- Sn at the Ir(111)/α-quartz SiO2(0001) coincidence interface with O-terminated SiO2, interfacial solute density of one atom per 0.83 nm², 13:4 surface cells in coincidence at 13.9°, SiO2 side strained by -0.4% and -0.4%: RPBE (remark: the same calculation in r2SCAN missed its lab check; an idealized interface, with no sites tried inside the SiO2; the partner has distorted; the fracture surfaces are metastable; the bare oxygen-rich face may have a lower form) solute-induced change in the work of separation per solute atom in the Rice-Wang model, solute on the Ir side after fracture (negative = embrittling) -0.06 eV
- amorphous Ga-Zn oxide (Ga:Zn = 1:5), O atom (of a hydroxyl; neighbours Zn at 2.01 Å (which has 4 O), Zn at 2.03 Å (4 O), Zn at 2.07 Å (4 O); H at 0.968 Å; 0.97 Å from the defect) at interstitial H (charge +1; as a hydroxyl; nearest metals Zn at 2.3 Å, Zn at 2.5 Å, Zn at 2.5 Å, Zn at 2.6 Å and Zn at 2.7 Å), 1 eV broadening, energy scale calibrated to ZnO's measured peak: r²SCAN with a full core hole (remark: not checked against measurements; a learned potential made the glass) O K-edge absorption intensity at the top of peak 1 of 3 (as a cross section) 1.32 Mb, peak absorption cross section at the oxygen K edge (2nd peak out of 3) 1.18 Mb, photoabsorption cross-section σ at the 3rd of 3 O K-edge peaks 0.94 Mb
- a 2-atom Ta cluster on monolayer MoTe2, lowest heaped or upright form: r²SCAN+rVV10 (remark: the heaped form may be barely stable, or a saddle) r_min(Ta-Ta) within the cluster 2.21 angstrom, shortest distance to a surface Te atom 2.82 angstrom, Bader net charge on the supported cluster (positive = electron-deficient) 0.39 e, Σm_Hirshfeld over the cluster atoms (spin only) 0.3 μ_B, energy to detach the cluster from the support with its shape held frozen (positive if bound) 1.80 eV
- rhombohedral lithium metaniobate in R3c, #161, substitutional Co on the Nb site: DFT (r2SCAN) (remark: this charge state isn't settled) distance between Co and its nearest neighbor O in the +5 charge state 1.74 angstrom, cobalt displacement from the lattice site in the +5 charge state 0.74 angstrom, distance between Co and its nearest neighbor O in the +3 charge state 1.80 angstrom, cobalt displacement from the lattice site in the +3 charge state 0.59 angstrom, distance between Co and its nearest neighbor O in the +1 charge state 1.73 angstrom, cobalt displacement from the lattice site in the +1 charge state 0.03 angstrom
- aqueous scission of the Si-Si bond in SiHF-Si by HF2⁻ together with NH4⁺ on the edge of a 10-atom silicon cage terminated with H, a cluster model of Si (100), extra explicit H2O: 3, etchant: 1 mol/L, preassociated, mechanism: associative: PBE0-D3(BJ)/SMD//B3LYP-D4 (remark: this method missed its lab check; the change with temperature is unreliable) log10 k (Eyring, per bond, k in s⁻¹, 80 °C, 1 M preassociated etchant) 1.4
- GaAs(110) with full OH coverage of the surface Ga sites and full H coverage of the surface As sites (one per site), reaction O-H* + SiH3(NiPr2) → O-SiH3* + HNiPr2 (first ligand exchange), 1.35 nm² surface cell: rev-vdW-DF2//r²SCAN+rVV10 (remark: not checked against measurements) binding energy before reaction (negative if bound) -0.59 eV, energy of the separated products relative to the separated reactants -0.77 eV, reaction energy from separated reactants to adsorbed products, before desorption -1.16 eV, desorption energy of the volatile product 0.39 eV
- monoclinic hafnium(IV) oxide in P21/c, #14, defect pair of substitutional C on the O site and substitutional La on the Hf site, oxygen site having 4 hafnium neighbours, mean distance 2.20 Å, excess of spin-up over spin-down worth 1 μB at charge 0 and 0 μB at charge -1: DFT (r2SCAN) (remark: this method missed its lab check) transition level ε(0/-) measured from the VBM 2.50 eV, transition level ε(0/-) measured down from the CBM 2.09 eV
- clean NiSi(010) (Pnma setting, b the shortest axis), surface Si atom (bonded to 4 Ni and Si, and to N of the adsorbate; level with the adsorbate-free surface's top heavy atom) beside intact adsorbed SiH3(NMe2), adsorption density 0.89 nm⁻²: r²SCAN ΔSCF on r²SCAN+rVV10 geometries (remark: its lab check passed, but had no case like this; the thin slab distorts; the surface is metastable, as it has a lower form) Si 2p3/2 binding energy (referenced to the Fermi level, calibrated to one measured line) 100.20 eV, E_B(Si 2p3/2) − E_B(substrate Si 2p3/2) 0.63 eV, initial-state Si 2p3/2 chemical shift referenced to the substrate signal 0.58 eV, ΔBE_final(Si 2p3/2) vs. substrate peak 0.05 eV
- BiSbTe3 in P2/m, Cr on Sb's site, an ordered alloy, with the pure elements as reservoirs: r²SCAN+rVV10 with HSE06 band edges (remark: an unsure finite-size correction; not checked against measurements) defect formation energy at mid-gap -0.40 eV, most stable charge state with the Fermi level at midgap 0.00 e
- single adatom of Ni at a step of type A (square microfacet) on Ti(0001): RPBE (remark: the same calculation in r2SCAN+rVV10 missed its lab check on metal adatoms) adatom binding energy at the foot of the step, relative to the free atom (negative if bound) -4.914 eV
- pristine cobalt (0001) substrate, C atom (in C2H5Zn; bonded to 3 H and C) of the adsorbed product of the step ZnEt2 → ZnEt* + Et*, adsorption density 1.19 nm⁻²: RPBE ΔSCF on r²SCAN+rVV10 geometries (remark: not checked against measurements; the product may have lower forms; the hole is probably overscreened in this small cell; a charge-transfer final state, so the main line may lie higher) C 1s core-level shift vs. C bonded to 3 H and C in gaseous DEZ (adsorbate-free surface work function added) -0.97 eV
- orthorhombic Hf0.5Zr0.5O2 thin film between (111)-oriented TiN electrodes, with 5.6 additional oxygen atoms per square nanometer, N atom (bonded to 5 Ti at 2.05 to 2.16 Å and 1 La at 2.42 Å; bonded to the added La; 1.1 Å into the electrode from the electrode's outer plane that the polarization points towards) at La on Ti's site (0.3 Å outside the electrode's outer plane that the polarization points towards) in a stack: LAK ΔSCF on r²SCAN geometries (remark: atoms' shifts narrowly missed their lab check; one small model of the interface; the oxide has a head-to-head domain wall) N 1s binding energy shift with respect to the same atom without the defect -0.57 eV
- zinc-blende AlAs in F-43m, Sn on Al's site next to a vacancy of Al, in the lowest form on its migration path: hybrid DFT (HSE06) (remark: a rival form or path lies close; not checked against measurements) relaxation volume of the defect with charge -2, electron chemical potential at the VBM -3.4 Å³, V_rel (q = -2, E_F = CBM) 3.5 Å³
- ZrSiO4 in I41/amd, F on O's site next to N on O's site, charge -1, spin 1/2, about Cs symmetry, nucleus: F with 1 Si at 1.67 Å and 2 Zr at 2.26 to 2.57 Å, part of the defect, 2.26 Å from the atom with the most spin: DD-PBE0 on HSE06 geometries (remark: this charge is never the stable one) isotropic ¹⁹F hyperfine coupling constant -11.3 MHz, anisotropic ¹⁹F hyperfine constant b (A∥ = a + 2b) 16.3 MHz, spin density integrated over the atom's Voronoi cell 0.040 electrons
- TiB2 (titanium diboride) in P6/mmm, #191, added Be atom, on a B site, having kicked out the B atom: DFT (r2SCAN) q_Bader(Be) 1.42 e, local magnetic moment on Be 0 μ_B, Ω_rel 11.9 Å³, shortest beryllium-boron distance 1.79 angstrom
- a-InGaO (In:Ga = 3:1), In atom (bonded to 6 O; 3.07 Å from the defect) at an O vacancy holding two H (charge +2; as one H on metal and a hydroxyl; the missing O was bonded to 3 In and 1 Ga; nearest metals In at 2.1 Å, Ga at 2.2 Å, In at 2.2 Å, In at 2.5 Å and In at 3.4 Å): HSE06 on r²SCAN geometries (remark: such values missed their lab check, which had only other elements; a learned potential made the glass) nuclear quadrupole interaction constant C_Q(¹¹⁵In) -200 MHz
- ZB indium monophosphide, substitutional Na on the In site, net spin moment: 0 μB for charge 0, 1 μB for charge -1: DFT (r2SCAN) (remark: the spin is unsure; one vibration describes it poorly; one charge would lose its carrier to a band; such barriers missed their lab check, and real ones can be far lower) ΔE_b for electron capture, q = 0 (classical, from potential energy curves along the configuration coordinate) 0.24 eV
- (0001)-oriented wurtzite Al0.67Sc0.33N between shorted (111)-oriented platinum electrodes, 8 cation planes thick, ordered alloy with zigzag chains of the rarer cation, fcc Pt strained to fit the film, abrupt single-domain model, with Ga in place of all the outermost cations at its top interface: r²SCAN+rVV10 (remark: not checked against measurements; such voltages were far off in lab checks, mostly with the wrong sign) built-in potential at zero displacement field (top minus bottom electron barrier) -0.04 V
- α-aluminum(III) oxide, substitutional Pt on the Al site, net spin moment: 1 μB for charge +2, 0 μB for charge +1: DFT (r2SCAN) (remark: one charge would lose its carrier to a band) mass-weighted atomic displacement between the relaxed +2 and +1 charge states 0.73 amu^½ Å, largest atomic displacement between the +2 and +1 charge states 0.07 angstrom
- α-tin(II) oxide in P4/nmm, #129, missing O atom, net spin moment: 0 μB for charge +2, 1 μB for charge +1: DFT (r2SCAN) (remark: one charge is never the lowest (negative U); this method missed its lab check) transition level ε(2+/+) measured from the VBM 0.10 eV, transition level ε(2+/+) measured down from the CBM 0.26 eV
- amorphous multicomponent oxide with In, Ga and Zn cations in a mole ratio of 1:2:1, In atom (bonded to 5 O at 2.08 to 2.32 Å), defect-free, melt-quenched sample 5: HSE06 on r²SCAN geometries (remark: such values missed their lab check, which had only other elements; a learned potential made the glass; the sign means little, as η is near 1) nuclear quadrupole interaction constant C_Q(¹¹⁵In) -200 MHz
- trimethylsilylated α-cristobalite SiO2(101) (2.4 OSiMe3/nm², 2.4 OH/nm²), C atom (in C5H5F3O2; bonded to O and 2 C, and to C of the surface) of reacted trifluoroacetylacetone (enol) (turned into C6H8F3O2 (with CH3 from the slab, on Si)), adsorption density 0.61 nm⁻²: PBEsol ΔSCF on r²SCAN+rVV10 geometries (remark: not checked against measurements; one of several forms of this termination; other products may be lower) core-level C 1s binding-energy shift (relative to C bonded to O and 2 C in gaseous Htfac, 1.24, 1.41 and 1.54 Å from its heavy neighbours) -1.54 eV
- monolayer GaSe-type AlSe on a polar monolayer of α-In2Se3-type Ga2Se3, 1×1 on 1×1 cells, the polar layer strained to fit, the polar layer's dipole towards GaSe-type AlSe, which lies on its fourfold side: r²SCAN+rVV10 (remark: not checked against measurements) E_VBM − E_vac(top) at 0.28 of the way from Γ to M -4.963 eV, fraction of the VBM probability density in layer 1 from the bottom 100 %, fraction of the VBM probability density in layer 2 from the bottom 0.00 %, CBM at M vs. vacuum (top surface) -3.852 eV, contribution of layer 1 from the bottom to the conduction band minimum 24 %, contribution of layer 2 from the bottom to the conduction band minimum 76 %
- aqueous oxidation of the Ge-H bond of GeH2(GeH3)-H (a cluster model of germanium) by H2O2 with F⁻, +3 explicit H2O, [preassociated etchant] = 1 M, one-step oxidation: LC-ωPBE-D3(BJ)/SMD//B3LYP-D4 (remark: this method missed its lab check) Gibbs energy change ΔG for forming the prereaction complex from the separated reactants at 25 °C 21.2 kJ/mol, relative Gibbs energy of the TS referenced to separated reactants (Ge-O forms, H-O forms, Ge-H breaks, O-O breaks, H transfers, 25 °C) 191.9 kJ/mol, product-complex free energy at 25 °C, referenced to the free reactants -339.2 kJ/mol